{"formula": "Cr2Pd4AgAu", "sg": "I4/mmm", "xc": "DFT (PBEsol)", "alloy formation enthalpy from the P4/mmm parent compounds CrPd2Au and CrPd2Ag [meV per atom]": -3.391, "Poisson's ratio (Voigt–Reuss–Hill average)": 0.310, "polycrystalline longitudinal elastic wave velocity v_l [km s⁻¹]": 4.826, "polycrystalline transverse sound velocity [km s⁻¹]": 2.531, "Debye temperature (elastic) [K]": 343.2}